tetragonal BaAgSb₂ (P4/nmm, No. 129) by r2SCAN+rVV10 → absorption of a small sphere in water (400 to 700 nm) 24 μm²/μm³, absorption of a small sphere in water (700 to 1350 nm) 4.4 μm²/μm³
BaAu2SnSeS3 (P1) by r2SCAN+rVV10 → electrons per atom (filled shells, Sn 5p) 2.0, electrons per atom (filled shells, Se 4p) 4.7, band centre from the valence band top (filled shells, Se 4p) -3.17 eV, electrons per atom (filled shells, S 3p) 4.8, band centre from the valence band top (filled shells, S 3p) -3.44 eV
C9H14N2O7 (P21) by HSE06 hybrid DFT → theoretical band gap 4.75 eV
RhPd2AuIn4 (R-3m) by r2SCAN meta-GGA → volume 17.8 Å³/atom
orthorhombic MnSbO₄ (Pnc2, No. 30) by r2SCAN+U → net moment 0.00 μB/atom
monoclinic Tl₃La₂BiSe₆ (C2/m, No. 12) by r2SCAN+rVV10 → electron density of states mass 0.30 m_e, effective density of conduction states at 300 K 4.1e+18 per cm³, distance to the next conduction band 0.72 eV, hole mass 0.48 m_e, hole density of states mass 0.48 m_e, effective density of valence states at 300 K 8.3e+18 per cm³
monoclinic Sc₃Se₂S₂ (C2/m, No. 12) by r2SCAN meta-GGA → interband ε2 (3 eV) 5.0, interband ε2 (5 eV) 7.5
hexagonal TbAgSn (P6₃mc, No. 186) by r2SCAN meta-GGA → electrons per atom (filled shells, Sn 5p) 3.3, band centre from the Fermi level (filled shells, Sn 5p) -2.58 eV